Calculated properties

At the PBEsol on HSE06 geometries level, N on C's site next to O on C's site in 4H-SiC (P63mc) (4H polytype, charge 0, spin 1/2, on the hexagonal site of C and the quasi-cubic site of C, about Cs symmetry) (remark: this charge is never the stable one) shows a total carbon spin population of 0.19 electrons, a total nitrogen spin population of 0.07 electrons, a total oxygen spin population of 0.08 electrons and a total silicon spin population of 0.66 electrons.